Crystal  Case  Functional  Remark  Result
gas-phase reaction Rh(Me-amd)(cod) → Rh(Me-amd) + cod  Me-amd: N,N'-dimethylacetamidinato, cod: 1,5-cyclooctadiene  a collision-limit estimate on r²SCAN-D4//PBE0-D3(BJ)  not checked against measurements; a ground state's spin is unsure; the program warned about an electronic state  log10 of an upper bound on the high-pressure rate constant in s⁻¹ (200 °C) -23.4; log10 of an upper bound on the high-pressure rate constant in s⁻¹ (300 °C) -15.6; log10 of an upper bound on the high-pressure rate constant in s⁻¹ (400 °C) -10.2
unfunctionalized a-InGaZnO4  reaction HfCl3* → HfCl2* + Cl* (further dissociation; following HfCl4 → HfCl3* + Cl*; the grafted Hf is bonded to three O of the surface), cell area 1.16 nm²  HSE06-D3(BJ)//r²SCAN+rVV10  one patch of a glass that a learned potential made  computed gap of the thin slab with its surface states (before the step) 2.94 eV; highest occupied level of the slab (before the step, relative to vacuum) -8.36 eV; lowest unoccupied level of the slab (before the step, relative to vacuum) -5.41 eV
CHNH_ad → HCN_ad + H_ad on δ-Ni2Si (100) (Ni-terminated, axes b < a < c)  -  RPBE//rev-vdW-DF2  -  activation barrier from the adsorbed reactant 1.44 eV
gaseous Zr(CH2tBu)Cl2  name: dichloro(neopentyl)zirconium  ωB97M-V//ωB97X-D3(BJ)  not checked against measurements; a ground state's spin is unsure  adiabatic electron affinity 1.13 eV